DFT results

formula, symmetry, method, calculated energy band gap [eV]
Br3 I1 P4 Sn4, "P1, #1", PBE0@PBE, 1.56